DFT results

formula, space group, system, theory, remark, result
AlIr, "Pm-3m, no. 221", "Zr diffusion by exchange with a vacancy, on the Al sublattice, in a pair with one Al vacancy", optB86b-vdW on r2SCAN geometries, not checked against measurements; activation energies built on it missed their lab check, "migration barrier in all three dimensions 3.00 eV; highest transition-state energy among the impurity hops, referenced to the ground-state impurity–vacancy complex 3.00 eV"
vanadium aluminium carbide, "P6_3/mmc, no. 194", "Ca diffusion by exchange with a vacancy, on the Al sublattice, in a pair with one Al vacancy", PBEsol on r2SCAN geometries, not checked against measurements; an upper bound; activation energies built on it missed their lab check, "Em in the (001) plane 0.72 eV; highest transition-state energy among the impurity hops, referenced to the ground-state impurity–vacancy complex 0.10 eV"
tungsten silicide, "I4/mmm, no. 139", "Cd diffusion by exchange with a vacancy, on the Si sublattice, in a pair with one Si vacancy", PBEsol on r2SCAN geometries, not checked against measurements; activation energies built on it missed their lab check, "Em in the (001) plane 0.81 eV; upper bound on the migration barrier for three-dimensional diffusion 1.58 eV; highest transition-state energy among the impurity hops, referenced to the ground-state impurity–vacancy complex 0.51 eV"
diffusion of the pair of substitutional B and a vacancy on Si sites along the (113) twin boundary in C54 TiSi2, -, cell setting with a < b < c, GGA-PBEsol, not checked against measurements, "migration energy barrier in the [1-10] direction 1.45 eV; migration energy barrier for the in-plane direction perpendicular to [1-10] 1.45 eV; lowest activation energy for migration along the boundary minus that in the bulk 0.48 eV; migration barrier in the easiest direction minus the bulk's, plus the segregation energy -2.45 eV"
ZrB2, P6/mmm, "Fe migration by the vacancy mechanism, on Zr's site, paired with a vacancy of Zr", PBEsol on r2SCAN geometries, not checked against measurements; activation energies built on it missed their lab check, "Em in the (001) plane 4.80 eV; upper bound on the migration barrier for three-dimensional diffusion 6.78 eV; highest transition-state energy among the impurity hops, referenced to the ground-state impurity–vacancy complex 2.19 eV"
silicon vacancy at the palladium-terminated (11-20) face of Pd2Si in the Fe2P structure, -, "unreconstructed, termination with the lowest surface energy", GGA-PBEsol, "the same calculation in r2SCAN missed its lab check on pure metals' adatoms; its lowest form is Pd vacancy plus Pd on Si's site; a lower path may exist; this ideal face wouldn't be stable in equilibrium; the crystal distorts easily, so it may depend on the cell", "activation energy for migration along [001] 0.74 eV; Arrhenius activation energy for diffusion (formation + migration) in direction [001], stoichiometric material at 300 °C 1.86 eV; barrier height for diffusion in the [001] direction (lowest metastable state on the path taken as zero) 0.64 eV; transition-state energy relative to the unreconstructed defect for migration along [001] 0.68 eV; migration energy barrier transverse to [001] 1.19 eV; activation energy for diffusion perpendicular to [001] (formation + migration), stoichiometric crystal at 300 °C 2.31 eV"
N3Nb4, "I4/mmm, no. 139", "Zr diffusion by exchange with a vacancy, on the Nb sublattice, in a pair with one Nb vacancy", RPBE on r2SCAN geometries, not checked against measurements; activation energies built on it missed their lab check, "Em in the (001) plane 3.76 eV; upper bound on the migration barrier for three-dimensional diffusion 4.14 eV; highest transition-state energy among the impurity hops, referenced to the ground-state impurity–vacancy complex 2.85 eV"
N2TaTi, "I4_1/amd, no. 141", "Si diffusion by exchange with a vacancy, ordered-alloy cell, substitutional defect at N as a complex with a N monovacancy", optB86b-vdW on r2SCAN geometries, not checked against measurements; activation energies built on it missed their lab check, "Em in the (001) plane 2.66 eV; upper bound on the migration barrier for three-dimensional diffusion 2.74 eV; highest transition-state energy among the impurity hops, referenced to the ground-state impurity–vacancy complex 2.66 eV"